## single gas-phase pair of neutral V and Kr atoms, lowest state found, head-on (180° c.m. scattering), c.m. energies
scalar-relativistic LDA results
remark: not checked against measurements
distance of closest approach (at 1 eV): 2.055 Å
distance of closest approach (at 3 eV): 1.865 Å
distance of closest approach (at 10 eV): 1.609 Å
distance of closest approach (at 30 eV): 1.341 Å
distance of closest approach (at 100 eV): 1.048 Å
distance of closest approach (at 300 eV): 0.803 Å

## bare TiN(100) surface, S atom (bonded to H and C, and to Ti of the surface) of intact adsorbed PhSH, 0.86 nm⁻² coverage
PBEsol ΔSCF on r2SCAN+rVV10 geometries results
remark: not checked against measurements
core-level S 2p3/2 binding-energy shift (relative to S bonded to H and C in gaseous PhSH, after adding the adsorbate-free surface's work function): -2.08 eV

## Ti-decorated (10-13)[1-210] symmetric tilt grain boundary in hcp Ru, sitting substitutionally on Ru positions, solute excess counted as 1.5 solute atoms per nm²
r2SCAN + Landauer transport results
remark: this method missed its lab check on pure metals' clean boundaries; may not be converged
specific resistance added to the clean boundary's: 0.073 fΩ m²
specific resistance: 0.392 fΩ m²
mean electron reflection probability: 40.9 %
Landauer conductance per area: 1.043 ×10¹⁵ S/m²

## a-In-Zn-O (cation ratio In:Zn = 1:5), Zn atom (with a share of the trapped electrons; neighbours O at 1.89, 1.98 and 2.06 Å; nearest metal Zn at 2.46 Å; 2.44 Å from the defect) at interstitial H (charge -1; as a hydroxyl; nearest metals Zn at 2.4 Å, Zn at 2.5 Å, Zn at 2.5 Å, Zn at 2.5 Å and Zn at 2.6 Å)
LAK on r2SCAN geometries results
remark: such values missed their lab check; a learned potential made the glass; it may ionize in a larger cell; metals trap two of the electrons, and in HSE06 such forms are almost never as stable as charge +1; the sign means little, as η is near 1
quadrupole coupling C_Q of ⁶⁷Zn: 24.6 MHz
field-gradient asymmetry η: 0.84

## an isolated pair of neutral N atoms, lowest electronic state found, head-on collision, by centre-of-mass energy
scalar-relativistic LDA results
remark: not checked against measurements
distance of closest approach (at 1 eV): 0.810 Å
distance of closest approach (at 3 eV): 0.795 Å
distance of closest approach (at 10 eV): 0.752 Å
distance of closest approach (at 30 eV): 0.673 Å
distance of closest approach (at 100 eV): 0.540 Å
distance of closest approach (at 300 eV): 0.3836 Å

## otherwise H-covered 4H-SiC(000-1), reaction H(g) + SiH2Cl* → SiH2* + HCl(g) (abstraction by a radical) at a surface C atom, a neighbouring C bears H, 0.98 nm² cell
transition-state theory on RPBE//r2SCAN+rVV10 results
remark: r2SCAN+rVV10 missed its lab check on barriers
log10 of the rate of crossing the barrier in s⁻¹ (from the gas at 1 Torr, per free site, 1100 °C): 4.0
log10 of the rate of crossing the barrier in s⁻¹ (from the gas at 1 Torr, per free site, 1350 °C): 4.3
log10 of the rate of crossing the barrier in s⁻¹ (from the gas at 1 Torr, per free site, 1600 °C): 4.5

## rutile titanium(IV) oxide [P4_2/mnm, no. 136], titanium-site copper, charge -2, spin 1/2, about C2h symmetry, nucleus: Cu with 6 O at 1.97 to 2.10 Å, part of the defect and with the most spin
DD-PBE0 on HSE06 geometries results
remark: not checked against measurements
quadrupole coupling eQVzz/h of ⁶³Cu: -117 MHz

## one Ni atom on free-standing pristine monolayer 1H-WS2
HSE06+rVV10 on r2SCAN+rVV10 geometries results
remark: the same calculation in r2SCAN+rVV10 missed its lab check
binding energy (at its deepest site, against the free atom, positive if bound): 2.08 eV
energy relative to the free atom (at the transition state for passing through): 1.76 eV

## reaction chain-C6* → CCCCC* + C* on Si-terminated IrSi(011) (axes b < a < c), chain-C6: a chain of bare carbon atoms
RPBE//rev-vdW-DF2 results
remark: not checked against measurements
reaction energy (each species adsorbed separately): 1.41 eV

## gaseous In(O)Me, name: methyloxoindium
ωB97M-V without VV10//ωB97X-D3(BJ) results
remark: not checked against measurements
mean static electronic polarizability: 7.91 Å³

## pristine molybdenum (110) substrate, C atom (bonded to 3 H and C) of intact adsorbed BuSH, 0.89 nm⁻² coverage
RPBE ΔSCF on r2SCAN+rVV10 geometries results
remark: not checked against measurements; at best metastable, as a reacted form is lower; the hole is probably overscreened in this small cell
core-level C 1s binding-energy shift (relative to C bonded to 3 H and C in gaseous BuSH, after adding the adsorbate-free surface's work function): -1.07 eV

## gas-phase reaction Mo(Me-amd)3 + H2 → MoH(Me-amd)2 + HMe-amd, Me-amd: N,N'-dimethylacetamidinato
transition-state theory on ωB97M-V//PBE0-D3(BJ) results
remark: not checked against measurements; oxidative addition wasn't searched
log10 of the rate per molecule in s⁻¹ under 100 Pa of the co-reactant (200 °C): -14.0
log10 of the rate per molecule in s⁻¹ under 100 Pa of the co-reactant (300 °C): -11.0
log10 of the rate per molecule in s⁻¹ under 100 Pa of the co-reactant (400 °C): -8.9

## gaseous WF3Cl3, name: trichlorotrifluorotungsten
binary-encounter-Bethe (BEB) theory on Hartree-Fock orbitals with an ωB97M-V threshold results
remark: not checked against measurements; Hartree-Fock's electronic state may differ from DFT's
electron-impact ionization rate coefficient (Maxwellian electrons, kT = 2 eV): 9.9e-17 m³/s
electron-impact ionization rate coefficient (Maxwellian electrons, kT = 3 eV): 1.2e-15 m³/s
electron-impact ionization rate coefficient (Maxwellian electrons, kT = 5 eV): 1.1e-14 m³/s
electron-impact ionization rate coefficient (Maxwellian electrons, kT = 10 eV): 7.5e-14 m³/s

## formation of MoO2Cl2* and NH3* from MoO2(NH3)Cl2* on the Mo/N-terminated (001) facet of β-phase Mo2N
harmonic transition-state theory on rev-vdW-DF2 results
remark: this method missed its lab check on barriers; the program warned about an electronic state; a lower minimum than the products' lies just after the saddle
log10 of the backward rate constant in s⁻¹ (300 °C, per site at unit coverages): 4.5

## gas-phase reaction WF4 + NH3 → WF3(NH2) + HF
PBE0-D3(BJ) results
remark: not checked against measurements; the barrier from the reactants' complex may be much higher
activation enthalpy at 298 K (one step, from separated reactants): 44.6 kJ/mol
activation entropy at 298 K and 1 bar (one step, from separated reactants): -140 J/(mol K)

## 2×1-reconstructed Si(100) with both atoms of each dimer terminated by one H apiece, reaction Si-H* + Ge2H6 → Si-GeH3* + GeH4, cell footprint 1.18 nm², gas pressure set to 10 Pa
transition-state theory on rev-vdW-DF2//r2SCAN+rVV10 results
remark: this method missed its lab check on sticking probabilities; an upper limit; with estimated vibrations
log10 of the net rate per site in s⁻¹, ignoring competing reactions (150 °C): -21.0
log10 of the net rate per site in s⁻¹, ignoring competing reactions (250 °C): -16.9
log10 of the net rate per site in s⁻¹, ignoring competing reactions (350 °C): -14.0
log10 of the net rate per site in s⁻¹, ignoring competing reactions (450 °C): -11.9

## β-trisilicon tetranitride [P6_3/m, no. 176], complex formed by silicon-site magnesium and the nitrogen vacancy, N site, CN = 3 (Si), d_avg = 1.73 Å, M = 0 μB (q = +1), 1 μB (q = 0)
HSE results
remark: one charge is never the lowest (negative U); such barriers missed their lab check, and real ones can be far lower
Marcus capture barrier (electron capture at charge +1): 0.60 eV
classical capture barrier from the configuration-coordinate curves (hole capture at charge 0): 0.00 eV
Marcus capture barrier (hole capture at charge 0): 0.01 eV

## bare Pt(111), reaction pyridine → C5H4N* + H* (by C-H scission), 1.07 nm² cell
rev-vdW-DF2//r2SCAN+rVV10 results
remark: r2SCAN+rVV10 missed its lab check on barriers; its electronic state is in doubt
activation barrier (from the adsorbed state): 0.85 eV
transition-state energy (relative to the separated reactants): -0.76 eV

## gas-phase dissociative ionization e⁻ + AlMe2(nPr) → AlMe(nPr) + CH3⁺ + 2 e⁻
CCSD(T)//ωB97X-D3(BJ) results
remark: not checked against measurements
thermochemical threshold energy at 0 K: 13.36 eV

## gas-phase silylation reaction Pt(CH2CHCH2)2 + SiH4 → Pt(CH2CHCH2)(SiH3) + CH3CHCH2
transition-state theory with Eckart tunneling on ωB97M-V//ωB97X-D3(BJ) results
remark: not checked against measurements; part of the path wasn't followed, so the barrier may be higher; the pair may be trapped as a complex
log10 of the reaction probability per collision (100 °C, high-pressure limit): -8.7
log10 of the reaction probability per collision (200 °C, high-pressure limit): -7.4
log10 of the reaction probability per collision (300 °C, high-pressure limit): -6.6
log10 of the reaction probability per collision (400 °C, high-pressure limit): -6.0

## the gas-phase dissociative ionization e⁻ + Sn(GeH3)Cl3 → Sn(GeH3)Cl2⁺ + Cl + 2 e⁻
ωB97M-V//ωB97X-D3(BJ) results
remark: not checked against measurements
thermochemical threshold energy at 0 K: 11.20 eV

## fourth intermediate in the aqueous cleavage of the Si-N bond of Si(NH2)2F-NHSiH3 (a cluster model of silicon nitride) by HF with HCl, 3 further explicit waters, etchant at 1 mol/L, its parts already together, associative path; at this point: adduct
B3LYP-D4/C-PCM results
Si-N distance (bond to the leaving group): 1.932 Å
Si-O distance (new bond): 1.721 Å
angle between the new bond and the bond to the leaving group: 88 degrees

## B_i at the t-WSi2(110)/3C-SiC(111) CSL interface (Si-terminated SiC), 0.71 nm² of interface per solute atom, surface cell ratio 4:9, relative rotation 0.2°, residual SiC strain -1.7% / -2.5%
GGA-PBEsol results
remark: the same calculation in r2SCAN missed its lab check; an idealized interface, with no sites tried inside the SiC
Rice-Wang change in the work of separation per solute atom (negative if embrittling) (solute on the WSi2 fracture surface): -0.13 eV

## H3O⁺-assisted cleavage of the Si–N bond by HF in water for the Si(CH3)(NH2)2-NHSiH3 cluster model of SiCN, extra explicit H2O: 3, etchant: 1 mol/L, preassociated, mechanism: associative
LC-ωPBE-D3(BJ)/SMD//B3LYP-D4 results
remark: this method missed its lab check; no saddle was found, so a constrained structure stands in for it
Gibbs energy of the fourth transition state relative to the separated reactants (Si-N breaks, 25 °C): -63.0 kJ/mol